DFT results

We ran VASP (PBEsol with hybrid band edges) on SnSe containing 10^18.35 Na atoms/cm³, grown at 300 °C and anion richness 0.9 (0 = anion-poor, 1 = anion-rich) and found that its log10 of the free hole concentration p in cm⁻³ is 18.36, its acceptor level EA is 0.00163 eV and its dopant supersaturation is -0.234 eV.
We ran HSE06 defect energies with mass action on 675 °C-annealed WS2 with a MoS2 content of 20% and tantalum doping of 10^20.56 cm⁻³ (growth conditions: 1100 °C, anion share 0.6, 10^−4 bar hydrogen) (remark: hydrogen from H2 or its compound with the anion, whichever gives it the lower chemical potential) and found that its log10 of the free hole concentration p in cm⁻³ is 20.56 and its dopant supersaturation is -0.144 eV.
When GaAs with 47% AlAs, doped with 10^18.4 cm⁻³ Mg, grown at 750 °C with anion share 0.55 is calculated with our DFT code (r2SCAN), the log10 of the free hole concentration p in cm⁻³ is 18.24, the acceptor level EA is 0.0407 eV and the dopant supersaturation is -0.248 eV.
We ran VASP (PBEsol) on 1000 °C-grown Si with 10^19.4/cm³ Ga doping and found that its log10 of the free hole concentration p in cm⁻³ is 19.40.
We ran VASP (PBEsol) on GaSb containing 10^18.16 Zn atoms/cm³, grown at 400 °C and anion richness 0.7 (0 = anion-poor, 1 = anion-rich) and found that its log10 of the free hole concentration p in cm⁻³ is 18.65, its log10 of the solubility limit in cm⁻³ is 20.55 and its dopant supersaturation is -0.756 eV.
When BAs doped with beryllium (10^19.65 cm⁻³) and nitrogen (10^15.4 cm⁻³) and annealed at 700 °C following growth at 900 °C in 10^−1 bar of hydrogen with anion share 0 is calculated with VASP (PBEsol with hybrid band edges), the log10 of the free hole concentration p in cm⁻³ is 19.65, the acceptor level EA is 0.0474 eV, the decimal logarithm of the compensation charge density in cm⁻³ is 13.08, the log10 of the solubility limit in cm⁻³ is 17.11 and the dopant supersaturation is 1.26 eV.
We ran HSE (25% exact exchange in Si, 33% in Ge) defect energies with mass action on 900 °C-grown Ge_(1−x)Si_x:Ga (x = 50%, Ga concentration 10^19.5 cm⁻³) and found that its log10 of the free hole concentration p in cm⁻³ is 19.50 and its dopant supersaturation is -0.394 eV.
When ZnTe (P doping 10^20.28/cm³, Be doping 10^20.5/cm³, growth temp. 1000°C, anion share 0.4) is calculated with HSE (33% exact exchange) defect energies in mass action, the log10 of the free hole concentration p in cm⁻³ is 20.21 and the decimal logarithm of the compensation charge density in cm⁻³ is 19.21.
We ran our DFT code (r2SCAN) on GaSe containing 10^17.9 Zn atoms/cm³, grown at 900 °C and anion richness 1 (0 = anion-poor, 1 = anion-rich) and found that its log10 of the free hole concentration p in cm⁻³ is 17.22 and its dopant supersaturation is -0.211 eV.
When GaAs, doped with 10^20.7 cm⁻³ Be, grown at 720 °C with anion share 0.53 and 10^−1 bar of hydrogen, annealed at 550 °C is calculated with VASP (PBEsol), the log10 of the free hole concentration p in cm⁻³ is 20.70 and the acceptor level EA is 0.0202 eV.
When SiC (polytype 4H, dopant Al, dopant concentration 10^19.5/cm³, growth temp. 1800 °C, anion share 0.8) is calculated with our DFT code (r2SCAN), the log10 of the free hole concentration p in cm⁻³ is 18.75, the acceptor level EA is 0.160 eV, the decimal logarithm of the compensation charge density in cm⁻³ is 13.92 and the dopant supersaturation is -0.629 eV.
We ran HSE (33% exact exchange) defect energies in mass action on CdTe containing 10^20.7 Li atoms/cm³, grown at 1000 °C and anion richness 1 (0 = anion-poor, 1 = anion-rich) and found that its log10 of the free hole concentration p in cm⁻³ is 19.25, its decimal logarithm of the compensation charge density in cm⁻³ is 20.08, its log10 of the solubility limit in cm⁻³ is 21.22 and its dopant supersaturation is -0.0829 eV.
We ran VASP (PBEsol) on GaAs containing 10^20.1 Mg atoms/cm³, grown at 550 °C and anion richness 0.42 (0 = anion-poor, 1 = anion-rich) and found that its log10 of the free hole concentration p in cm⁻³ is 19.99 and its dopant supersaturation is 0.409 eV.
When 675 °C-annealed MoS2 with a WS2 content of 30% and niobium doping of 10^20.7 cm⁻³ (growth conditions: 800 °C, anion share 0.75, 10^−4 bar hydrogen) is calculated with our DFT code (r2SCAN) (remark: hydrogen from H2 or its compound with the anion, whichever gives it the lower chemical potential), the log10 of the free hole concentration p in cm⁻³ is 20.70, the acceptor level EA is 0.102 eV and the dopant supersaturation is 0.0355 eV.
We ran our DFT code (r2SCAN) on WS2, doped with 10^19.6 cm⁻³ Nb, grown at 1000 °C with anion share 0 and found that its log10 of the free hole concentration p in cm⁻³ is 19.17, its acceptor level EA is 0.110 eV and its dopant supersaturation is -0.408 eV.
When InSe, doped with 10^20.2 cm⁻³ Cd, grown at 650 °C with anion share 0.6 is calculated with our DFT code (r2SCAN), the log10 of the free hole concentration p in cm⁻³ is 18.76, the decimal logarithm of the compensation charge density in cm⁻³ is 19.8, the log10 of the solubility limit in cm⁻³ is 18.27 and the dopant supersaturation is 0.388 eV.
We ran VASP (PBEsol) on 16% GaP-alloyed GaAs:Be (N_Be = 10^18.8 cm⁻³, T_growth = 1000 °C, anion share = 0.58) and found that its log10 of the free hole concentration p in cm⁻³ is 18.80.
We ran HSE (33% exact exchange) defect energies in mass action on 350 °C-annealed AlSb with a GaSb content of 30% and beryllium doping of 10^20.35 cm⁻³ (growth conditions: 700 °C, anion share 0.6, 10^−3 bar hydrogen) and found that its log10 of the free hole concentration p in cm⁻³ is 20.33, its decimal logarithm of the compensation charge density in cm⁻³ is 18.58 and its dopant supersaturation is 0.466 eV.
When ZnTe containing 10^17.4 As atoms/cm³, grown at 1000 °C and anion richness 0.2 (0 = anion-poor, 1 = anion-rich) is calculated with VASP (PBEsol with hybrid band edges), the log10 of the free hole concentration p in cm⁻³ is 17.39, the decimal logarithm of the compensation charge density in cm⁻³ is 15.15 and the dopant supersaturation is -1.07 eV.
We ran our DFT code (r2SCAN) on WSe2 containing 10^19.47 Nb atoms/cm³, grown at 1100 °C and anion richness 0.6 (0 = anion-poor, 1 = anion-rich) and found that its log10 of the free hole concentration p in cm⁻³ is 19.21, its log10 of the solubility limit in cm⁻³ is 21.08 and its dopant supersaturation is -0.928 eV.
When diamond (C), doped with 10^19 cm⁻³ B, grown at 1700 °C is calculated with VASP (PBEsol), the log10 of the free hole concentration p in cm⁻³ is 17.73, the log10 of the solubility limit in cm⁻³ is 20.32 and the dopant supersaturation is -1.09 eV.
When 650 °C-grown Si with 10^20.2/cm³ Al doping is calculated with VASP (PBEsol with hybrid band edges), the log10 of the free hole concentration p in cm⁻³ is 19.71 and the dopant supersaturation is 0.655 eV.
When 10% CuI-alloyed CuBr:Li (N_Li = 10^16.5 cm⁻³, T_growth = 240 °C, anion share = 1) is calculated with VASP (PBEsol with hybrid band edges), the log10 of the free hole concentration p in cm⁻³ is 16.40, the acceptor level EA is 0.229 eV, the decimal logarithm of the compensation charge density in cm⁻³ is 18.98 and the dopant supersaturation is -0.552 eV.
We ran our DFT code (r2SCAN) on SnS containing 10^19.25 Tl atoms/cm³, grown at 250 °C and anion richness 1 (0 = anion-poor, 1 = anion-rich) and found that its log10 of the free hole concentration p in cm⁻³ is 19.39 and its dopant supersaturation is -0.108 eV.
We ran HSE (33% exact exchange) defect energies in mass action on SnO containing 10^19.05 Na atoms/cm³, grown at 545 °C and anion richness 1 (0 = anion-poor, 1 = anion-rich) and found that its log10 of the free hole concentration p in cm⁻³ is 18.91, its decimal logarithm of the compensation charge density in cm⁻³ is 13.89 and its dopant supersaturation is -0.0831 eV.
We ran VASP (PBEsol) on 900 °C-grown Ge with 10^19.55/cm³ Ga doping and found that its log10 of the free hole concentration p in cm⁻³ is 19.55 and its log10 of the solubility limit in cm⁻³ is 20.96.
When SiGe alloy (Ge content: 30%, B concentration: 10^19.87/cm³, growth: 900 °C in 10^0 bar hydrogen, post-growth anneal: 625 °C) is calculated with VASP (PBEsol with hybrid band edges), the log10 of the free hole concentration p in cm⁻³ is 19.87, the decimal logarithm of the compensation charge density in cm⁻³ is 12.02 and the dopant supersaturation is 0.250 eV.
We ran our DFT code (r2SCAN) on 550 °C-annealed GaP with a GaAs content of 38% and beryllium doping of 10^19.3 cm⁻³ (growth conditions: 1000 °C, anion share 0.5, 10^−1 bar hydrogen) and found that its log10 of the free hole concentration p in cm⁻³ is 19.30, its acceptor level EA is 0.0320 eV and its dopant supersaturation is -0.655 eV.
We ran VASP (PBEsol with hybrid band edges) on 350 °C-annealed GaSb with an AlSb content of 40% and germanium doping of 10^19.33 cm⁻³ (growth conditions: 450 °C, anion share 0, 10^−3 bar hydrogen) and found that its log10 of the free hole concentration p in cm⁻³ is 19.30, its acceptor level EA is 0.0187 eV, its decimal logarithm of the compensation charge density in cm⁻³ is 17.82 and its dopant supersaturation is -0.0717 eV.
When GaSb with 45% GaAs, doped with 10^20 cm⁻³ Zn, grown at 700 °C with anion share 0.5 and 10^−1 bar of hydrogen, annealed at 450 °C is calculated with HSE (33% exact exchange) defect energies in mass action, the log10 of the free hole concentration p in cm⁻³ is 20.00, the decimal logarithm of the compensation charge density in cm⁻³ is 15.79 and the dopant supersaturation is -0.135 eV.
We ran our DFT code (r2SCAN) on CuGaSe2 with K impurities at 10^18 cm⁻³, obtained under growth conditions of T = 450 °C, anion share 0.8 and Cu share 0.5 and found that its log10 of the free hole concentration p in cm⁻³ is 20.80 and its decimal logarithm of the compensation charge density in cm⁻³ is 16.9.
We ran VASP (PBEsol) on GaP (Be doping 10^19.8/cm³, Te doping 10^19.7/cm³, growth temp. 1000°C, anion share 0.35) and found that its log10 of the free hole concentration p in cm⁻³ is 19.11, its log10 of the solubility limit in cm⁻³ is 20.63 and its dopant supersaturation is -0.298 eV.